According to r2SCAN+SOC, CuRh2Pt intermetallic (space group I4/mmm) has a ΔHf of -0.03 eV atom⁻¹.
According to HSE, CaSnTe2 (space group P4/mmm) has an a-axis length of 4.507 Å, a c of 6.383 Å, a ρ of 5.301 g/cm^3 and an average distance from each atom to its closest neighbor of 3.187 Å.
According to DFT-LDA, W2MoS5Se (space group Cm) has a hole conductivity effective mass (directional harmonic mean) of 0.712 mₑ.
According to SevenNet-l3i5+D3(BJ) (machine-learned potential), YGaO2S (space group P4mm) has a VRH shear modulus G of 49.56 GPa, a VRH Young's modulus of 127.5 GPa, a single-crystal elastic constant C11 of 182.3 GPa, a single-crystal elastic constant C12 of 91.67 GPa, a single-crystal elastic constant C13 of 50.45 GPa and a single-crystal elastic constant C33 of 156.1 GPa.
According to AM05, scheelite-type yttrium vanadate has a ΔHf of -3.16 eV atom⁻¹.
At the r2SCAN+SOC level, Nb6CN2 (space group P-31m) shows a cell volume per atom of 13.7 A^3/atom.
According to DFT-LDA, lutetium orthotantalate (space group I4_1/a) (remark: doubtful: it includes the strain energy of another functional's geometry) has a ΔHf of -3.60 eV atom⁻¹.
At the HSE level, LiHfPtGa intermetallic (space group F-43m) shows a me* of 1.42 mₑ.
At the GGA-PBEsol level, VWRhPt intermetallic (space group Pmmm) (applied [100]–[001] shear of +1.5%) shows a lowest Γ-point phonon frequency excluding acoustic modes (imaginary reported as negative) of 111.4 cm-1.
At the GGA-PBEsol level, Ti4TaWAl6 intermetallic (space group C2/m) shows a cell volume per atom of 15.7 A^3/atom.
At the SevenNet-l3i5 (machine-learned potential) level, strontium tin sulfide (SrSnS3) (space group C2/m) shows a cell volume per atom of 25.2 A^3/atom.
At the PET-OMAD-S (machine-learned potential) level, Ga3AlP2N2 (space group Cmm2) shows a bulk modulus K of 117 GPa.
According to GGA-PBEsol, Lu3GeSe2 (space group Immm) has a cell volume per atom of 22.0 A^3/atom.
According to rigid-ion Morse (force field), ordered Mg0.5Zn0.5O (space group R3m) (+3.6% (10-10) biaxial strain) has a cell volume per atom of 12.2 A^3/atom.
According to PBEsol+U, magnesium cadmium zinc oxide (Mg2CdZnO4) (space group P3m1) has a cell volume per atom of 12.7 A^3/atom.
At the SG4 level, brownmillerite Sr2In2O5 (+1.6% uniaxial deformation along [100], cell otherwise fixed) shows a strain energy of 1.601 meV/atom and a uniaxial tensile stress (negative in compression) of 2.369 GPa.
At the r²SCAN level, cesium potassium calcium antimonide (CsKCa2Sb2) (space group P4mm) shows an average electronic part of the relative permittivity of 5.525 and a polarization-averaged long-wavelength refractive index of 2.351.
At the MACE-MPA-0+D3(BJ) (machine-learned potential) level, cadmium tin sulfide (CdSnS3) (space group R-3) shows a cell volume per atom of 21.8 A^3/atom.
According to PET-MAD-S 1.6 (machine-learned potential), ordered Sn0.5Ge0.5 (space group P6_3mc) has an alloy formation energy referenced to the P63/mmc phases of germanium and tin of 16.79 meV/atom.
According to DFT-LDA, PdCu2 intermetallic (space group P-3m1) has a cell volume per atom of 12.2 A^3/atom.
At the r²SCAN level, BaMg2P2O8 (space group R-3) shows a cell volume per atom of 12.1 A^3/atom.
At the HISS+SOC level, K2GeCl6 (space group I4/m) shows a calculated minimum direct band gap of 3.929 eV.
At the optB86b-vdW level, BaSe3 (space group P4/mbm) (remark: doubtful) shows a me* of 0.23 mₑ.
At the GGA-PBEsol level, silver(I) phosphate (space group P-3m1) (uniaxial strain ∥ [11-20]: +1%) (remark: doubtful: the gap is so narrow that the bands may be crossed or inverted) shows a calculated energy band gap of 0.06 eV.